{"compound": "H-passivated GaN(0001)", "system": "neutral P atom on N's site, 0.75 ML H coverage, 1.05 nm² surface cell", "method": "r2SCAN+rVV10", "remark": "includes a rearrangement of the surface", "mean length of the P atom's bonds to the host (in the fourth atomic layer) [Å]": 2.33}
{"compound": "polar orthorhombic (Pca21) Hf0.5Zr0.5O2 with Zn on 3.12% of the cation sites and compensating vacancies on 1.56% of the O sites", "system": "(111)-oriented film at +2% epitaxial strain, biaxial, one Zr16Hf15ZnO63 special quasirandom structure, uniform switching through the t-phase", "method": "PBEsol", "remark": "not checked against measurements; the tetragonal structure is distorted", "switching barrier [meV per formula unit]": 30.0, "energy of the reversed state relative to the start, with the dopants left in place [meV per formula unit]": 4.6, "spontaneous polarization (half the charge switched along c) [μC/cm²]": 44.4}
{"compound": "the reaction Ir(CH2CHCH2)(CO)3* + H* → Ir(CO)3* + CH3CHCH2* on Si-terminated IrSi(011) (axes b < a < c)", "method": "harmonic transition-state theory on rev-vdW-DF2", "remark": "this method missed its lab check on barriers; a lower path, on which other bonds change too, may exist; a much lower path may exist", "log10 of the forward rate constant in s⁻¹ (200 °C, per site at unit coverages)": 1.4, "log10 of the forward rate constant in s⁻¹ (300 °C, per site at unit coverages)": 3.8, "log10 of the forward rate constant in s⁻¹ (400 °C, per site at unit coverages)": 5.6, "log10 of the backward rate constant in s⁻¹ (300 °C, per site at unit coverages)": -3.6}
{"compound": "the aqueous cleavage of the Si-H bond of Si(SiH3)2F-H (a cluster model of silicon) by water (helped by NH3)", "system": "3 further explicit waters, etchant at 1 mol/L, associative path", "method": "DLPNO-CCSD(T)/CBS//B3LYP-D4 plus ωB97M-V/SMD solvation", "remark": "this method missed its lab check; the change with temperature is unreliable", "log10 of the Eyring rate per bond in s⁻¹ (80 °C, 1 mol/L of etchant)": 1.3}
{"compound": "gaseous SnMeBr2", "system": "name: dibromo(methyl)tin", "method": "binary-encounter-Bethe (BEB) theory on Hartree-Fock orbitals with an ωB97M-V threshold", "remark": "this method missed its lab check", "peak total electron-impact ionization cross section [Å²]": 14.7}
{"compound": "otherwise clean AlAs(110) surface", "system": "reaction SH* → S* + H* (decomposition of an adsorbed fragment; the group's H moves to a surface As atom that is three or more bonds from its site, and its S atom bonds to a surface Al atom that is two bonds from its site) at two bonded surface atoms (Al-SH and As-H), 1.36 nm² surface cell", "method": "r2SCAN+rVV10", "remark": "the saddle covers only part of the step; charges from the smooth valence density", "Bader charge of the reacting Al atom at the transition state [e]": 1.90, "Bader charge of the reacting As atom at the transition state [e]": -1.84, "Bader charge of the reacting S atom at the transition state [e]": -0.77, "Bader charge of the reacting H atom at the transition state [e]": 0.01}
{"compound": "the gas-phase ligand exchange SiF4 + SiH2I2 → SiF3I + SiH2FI", "method": "ωB97X-D3(BJ)", "Si-F distance (reacting bond in the first reactant) [Å]": 1.57, "Si-F Mayer bond order (reacting bond in the first reactant)": 1.20, "Hirshfeld charge on the Si in the first reactant [e]": 0.69, "Si-I distance (reacting bond in the second reactant) [Å]": 2.41, "Si-I Mayer bond order (reacting bond in the second reactant)": 1.18, "Hirshfeld charge on the Si in the second reactant [e]": 0.24}
{"compound": "Si2N2O", "space_group": "Cmc21", "system": "N on O's site next to N on O's site, charge -1, spin 1/2, about Cs symmetry, nucleus: Si with 4 N at 1.70 to 1.73 Å, 1.7 Å from the atom with the most spin, mean of 2 alike", "method": "HSE06", "remark": "this charge is never the stable one; the isotropic part lacks core polarization", "isotropic ²⁹Si hyperfine coupling a [MHz]": 33.2, "axial ²⁹Si hyperfine coupling b (A∥ = a + 2b) [MHz]": -0.84}
{"compound": "O interstitial near the m-ZrO2(001)/a-SiO2 interface", "system": "2.4 Å into the monoclinic ZrO2 from interface 1, bonded to 1 O at charge +2, bonded to 1 Si + 1 Zr at charge -2", "method": "HISS", "remark": "one site in one model; shallow levels aren't counted; includes a wider rearrangement of the stack; the defect moves or rebonds away from this site; its depth differs with its charge", "stable charge with the Fermi level at the VBM of monoclinic ZrO2 [e]": 2, "stable charge with the Fermi level at the CBM of monoclinic ZrO2 [e]": -2}
{"compound": "cubic Mo", "space_group": "Im-3m", "system": "interstitial N paired with Ru substituting for Mo, supercell, N_sites = 108", "method": "PBEsol on rescaled r2SCAN geometries", "remark": "not checked against measurements; the interaction reaches far, so further shells and periodic images may matter; only an order of magnitude, with no vibrational entropy", "log10 of the equilibrium pairing constant (the pairs' concentration over the product of the lone atoms', all per host atom, in dilute solution at 100 °C)": 3.7, "log10 of the equilibrium pairing constant (the pairs' concentration over the product of the lone atoms', all per host atom, in dilute solution at 400 °C)": 2.4}
{"compound": "bare Al(111)", "system": "surface Al atom (bonded to 8 Al, and to W of the adsorbate; 0.1 Å below the adsorbate-free surface's top heavy atom) beside the adsorbed product of the step WCl4* → WCl3* + Cl* (earlier: WCl5 dissociates at its bond to Cl), coverage 0.91 per nm²", "method": "PBEsol ΔSCF on r2SCAN+rVV10 geometries", "remark": "its lab check passed, but had no case like this; the product may have lower forms", "core-level Al 2p3/2 binding energy (from the Fermi level, calibrated to one measured line) [eV]": 72.33, "core-level Al 2p3/2 binding-energy shift (relative to the substrate's own line) [eV]": -0.31}
{"compound": "Sn-doped BP (F-43m, 6.7×10²⁰ cm⁻³, 1.56% of B sites substituted)", "system": "neutral dopants arranged periodically, fixed undoped r2SCAN cell, without spin-orbit interaction", "method": "TASK on r2SCAN geometries", "remark": "not checked against measurements", "number of free electrons per dopant": 1}
{"compound": "amorphous ternary oxide containing indium and zinc in a mole ratio of 1 to 3", "system": "Zn atom (bonded to 4 O; 2.48 Å from the defect) at interstitial H (charge -1; as a hydroxyl; nearest metals Zn at 2.3 Å, Zn at 2.4 Å, Zn at 2.5 Å, Zn at 2.5 Å and Zn at 2.5 Å)", "method": "r2SCAN", "remark": "such values missed their lab check; a learned potential made the glass; it may ionize in a larger cell; metals trap two of the electrons, and in HSE06 such forms are almost never as stable as charge +1", "quadrupole coupling C_Q of ⁶⁷Zn [MHz]": 18.1, "field-gradient asymmetry η": 0.15}
{"compound": "monoclinic HfO2", "system": "vacancy–Ca complex (Vac_O–Ca_Hf), charge +1, spin 1/2, on the O site with 3 Hf at a mean 2.08 Å, about C1 symmetry, nucleus: O with 2 Hf at 2.12 to 2.23 Å and 1 Ca at 2.26 Å, with the most spin", "method": "DD-PBE0 on HSE06 geometries", "remark": "this charge is never the stable one", "isotropic ¹⁷O hyperfine coupling a [MHz]": -42.5, "axial ¹⁷O hyperfine coupling b (A∥ = a + 2b) [MHz]": -121, "quadrupole coupling eQVzz/h of ¹⁷O [MHz]": -14.3, "net spin on the atom (in its Voronoi cell) [electrons]": 0.810}
{"compound": "α-SiO2(0001) (quartz) with 9.7 geminal Si–OH groups per nm²", "system": "C atom (in C4H12N, which has no bond to the surface; bonded to 3 H and C; one of 2 alike) of reacted HNEt2 (turned into C4H12N (with H from the slab, with no bond to the surface)), surface coverage 0.70 nm⁻²", "method": "PBEsol ΔSCF on r2SCAN+rVV10 geometries", "remark": "not checked against measurements; other products may be lower", "core-level C 1s binding-energy shift (relative to C bonded to 3 H and C in gaseous HNEt2) [eV]": 0.39}
{"compound": "bixbyite In2O3", "system": "O–Hf complex (O_i–Hf_In), most stable configuration of each charge state", "method": "r2SCAN", "remark": "not checked against measurements", "relaxation volume (charge +1, Fermi level at the valence band top) [Å³]": 6.4, "relaxation volume (charge +1, Fermi level at the conduction band bottom) [Å³]": 11.8, "slope of the formation energy with tensile biaxial strain in the (001) plane (charge +1, Fermi level at the valence band top, minimum over orientations) [meV/%]": -90, "slope of the formation energy with tensile biaxial strain in the (001) plane (charge +1, Fermi level at the valence band top, maximum over orientations) [meV/%]": -37, "slope of the formation energy with tensile strain under uniaxial stress along [110] (charge +1, Fermi level at the valence band top, minimum over orientations) [meV/%]": -54, "slope of the formation energy with tensile strain under uniaxial stress along [110] (charge +1, Fermi level at the valence band top, maximum over orientations) [meV/%]": -3}
{"compound": "H2F3⁻-mediated Si–N bond breaking in the Si(NH2)(OH)2-NH2 cluster model of silicon nitride in water", "system": "1 M etchant, 3 more waters treated explicitly, associative channel", "method": "DLPNO-CCSD(T)/CBS//B3LYP-D4 plus ωB97M-V/SMD solvation", "remark": "this method missed its lab check; the change with temperature is unreliable; ωB97M-V's Si-N barriers are far below those from measured etch rates", "log10 of the Eyring rate per bond in s⁻¹ (80 °C, 1 mol/L of etchant)": 7.2}
{"compound": "Nb/Ti(0001) (single adatom, B step, triangular microfacet)", "method": "RPBE", "remark": "the same calculation in r2SCAN+rVV10 missed its lab check on barriers; the adatom is metastable, as it's lower once it enters or rearranges the surface", "hopping barrier on the upper terrace [eV]": 0.056, "hopping barrier along the step's foot [eV]": 0.323, "barrier for descending the step by a hop, from its upper edge [eV]": 1.408, "Ehrlich-Schwoebel barrier by a hop (descent saddle less terrace saddle) [eV]": 1.317}
{"compound": "Si(111) bearing one H on each top Si atom, 5.2 per nm² of these then exchanged for Cl", "system": "one impact of a neutral 50 eV Ar atom, normally incident, aimed 1.16 Å from Cl at height 2.0 Å and 1.16 Å from Si at depth 0.1 Å, substrate temperature 0 K, depths relative to the highest substrate atom, negative above it", "method": "r2SCAN molecular dynamics", "remark": "one trajectory, not a mean", "gain in potential energy (at 484.4 fs) [eV]": 26.25, "gain in potential energy (at 525.1 fs) [eV]": 25.39}
{"compound": "W(C2H5)Cl4* + H* -> WCl4* + C2H6* on W (110)", "method": "harmonic transition-state theory on RPBE//rev-vdW-DF2", "remark": "only an estimate, as no saddle converged", "log10 of the forward rate constant in s⁻¹ (200 °C, per site at unit coverages)": -2.2, "log10 of the forward rate constant in s⁻¹ (300 °C, per site at unit coverages)": 0.5, "log10 of the forward rate constant in s⁻¹ (400 °C, per site at unit coverages)": 2.5, "log10 of the backward rate constant in s⁻¹ (300 °C, per site at unit coverages)": -1.1}
{"compound": "amorphous ternary oxide containing gallium and zinc in a mole ratio of 2 to 1", "system": "Ga atom (bonded to 5 O; to 4 O without the defect; 3.39 Å from the defect) at an O vacancy (charge +2; the missing O was bonded to 2 Ga and 1 Zn; nearest metals Ga at 2.3 Å, Ga at 2.5 Å, Ga at 2.6 Å, Zn at 3.1 Å and Ga at 3.4 Å)", "method": "LAK on r2SCAN geometries", "remark": "such values missed their lab check; a learned potential made the glass", "quadrupole coupling C_Q of ⁷¹Ga [MHz]": -20.8}
{"compound": "SiH3SiH2SiH2 adsorbed on Ru/Si-terminated CsCl-type RuSi(110) precovered with 3.1 PF3 per nm²", "system": "0.97 nm² surface supercell", "method": "RPBE//rev-vdW-DF2", "remark": "the same calculation in rev-vdW-DF2 missed its lab check on clean surfaces; an adsorbate has partly split", "formation energy (against SiH4(g) and H2(g)) [eV]": 0.01, "change in adsorption energy from the clean surface (positive if weaker) [eV]": 1.92}
{"compound": "H/Si0.5Ge0.5(100)-(2×1) at a coverage of one H on each dimer atom", "system": "etch step (*Si)SiH3 → *SiH + SiH2(g) (SiH2 leaving; once the site has reacted with 2 H2), reacting Si with initial Si–H 1.48, 1.48, 1.49 Å and Si–Si 2.35 Å, 1.48 Å and 2.35 Å bonds cleaved, 1.22 nm² supercell", "method": "r2SCAN+rVV10", "remark": "one random arrangement of the alloy; the saddle covers only part of the step", "change in the cell's outward dipole (at the transition state, from the surface before the step) [e Å]": 0.00, "Hirshfeld charge of the reacting H atom (at the transition state) [e]": -0.04}
{"compound": "CHC* → CH* + C* on Rh(100)", "method": "rev-vdW-DF2", "C-C distance in the transition state (breaking bond) [Å]": 1.92, "magnitude of the transition state's imaginary frequency (rigid slab) [cm-1]": 327, "net Bader charge on the adsorbate in the transition state [e]": -0.63, "zero-point correction to the forward barrier [eV]": -0.05}
{"compound": "an O vacancy with added N near the interface of amorphous SiO2 on β-Ga2O3(-201)", "system": "1.0 Å into the β-Ga2O3 from interface 1", "method": "HISS", "remark": "one site in one model; the passivant doesn't stay bonded at the defect; includes a wider rearrangement of the stack; not checked against measurements", "binding energy (positive if bound) relative to a free N atom (Fermi level at the VBM of β-Ga2O3) [eV]": 8.70}
{"compound": "amorphous In-Ga-Zn-O (In:Ga:Zn = 3:1:1)", "system": "In atom (bonded to 5 O; 3.80 Å from the defect) at an O vacancy holding one H (charge -1; as H on metal; the missing O was bonded to 2 In and 2 Zn; nearest metals Zn at 1.8 Å, Zn at 1.9 Å, In at 2.1 Å, In at 2.6 Å and Zn at 3.7 Å)", "method": "HSE06 on r2SCAN geometries", "remark": "such values missed their lab check, which had only other elements; a learned potential made the glass; it may ionize in a larger cell; metals trap two of the electrons, and in HSE06 such forms are almost never as stable as charge +1", "quadrupole coupling C_Q of ¹¹⁵In [MHz]": 125}
{"compound": "a-Al2O3 functionalized with OH at 7.2 groups/nm²", "system": "surface O atom (bonded to H and Al, and to Hf of the adsorbate; donating an H bond to N; 0.5 Å below the adsorbate-free surface's top heavy atom) beside intact adsorbed Hf(NEt2)4, surface coverage 0.45 nm⁻²", "method": "r2SCAN+rVV10", "remark": "one small patch, and a learned potential made the glass; the surface is metastable, as it has a lower form; at best metastable, as a reacted form is lower", "bond length O-H [Å]": 0.99, "bond length O-Al [Å]": 1.83, "bond length O-Hf (to the adsorbate) [Å]": 2.31, "hydrogen-bond length from H to its acceptor (donated to N) [Å]": 1.89}
{"compound": "rhombohedral BaTiO3", "space_group": "R3m", "system": "Rh at the Ba position (Rh_Ba)", "method": "r2SCAN", "remark": "this charge state isn't settled", "Bader charge of the Rh atom (defect charge +3) [e]": 1.71}
{"compound": "additional gallium atom in the amorphous Ir45Ta55 matrix", "system": "initial guess: largest voids, structure relaxed, mean across sites", "method": "r2SCAN", "remark": "this method missed its lab check; a learned potential made the glass; single hops understate the barrier to diffusion", "barrier of the easiest single hop [eV]": 1.43}
{"compound": "reaction CH3OH* → CH3O* + H* on Ir(211) precovered with 1.6 hfac per nm²", "system": "1.82 nm² cell, hfac: hexafluoroacetylacetonate", "method": "rev-vdW-DF2", "remark": "this method missed its lab check on clean surfaces' barriers; the clean surface's cell may differ in width", "energy of the transition state less that on the clean surface, both relative to the gas [eV]": -0.31}
{"compound": "Zr on one top-plane Si site of the Si-terminated MnP-type RhSi(011) surface", "system": "shortest axis b, longest axis c", "method": "BEEF-vdW on rescaled rev-vdW-DF2 geometries", "remark": "the same calculation in rev-vdW-DF2 missed its lab check on pure metals; reference state: a whole plane shifted sideways, so it may depend on the slab's size", "segregation energy (from the like site 4.2 Å deep, negative if this site is favored) [eV]": -1.04}
{"compound": "N vacancy decorated with 2 H atoms in the interfacial region of Al2O3 on Al0.25Ga0.75N(0001)", "system": "at a depth of 1.5 Å in Al0.25Ga0.75N, measured from interface 1 between its Ga face (0001) and Al2O3", "method": "HSE06", "remark": "one site in one model; not checked against measurements", "binding energy (positive if bound) relative to 2 free H atoms (charge 0 before and after) [eV]": 4.28, "binding energy (positive if bound) relative to 2 free H atoms (charge -1 before and after) [eV]": 4.92, "binding energy (positive if bound) relative to 2 free H atoms (charge -2 before and after) [eV]": 4.66, "binding energy (positive if bound) relative to 2 free H atoms (charge -3 before and after) [eV]": 4.37}